Computed values

(100) Ruddlesden-Popper CdCl4Rb2 surface, 7.8 Å slab by PBEsol → E_vac − E_CBM 2.90 eV
(001) rock salt CTi surface, 17.2 Å slab by PET-OMAD-S (machine-learned potential) → surface energy γ 1.96 J m-2 [experiment: CTi (Fm-3m): mean surface energy = 1.19 J/m² (polycrystal)]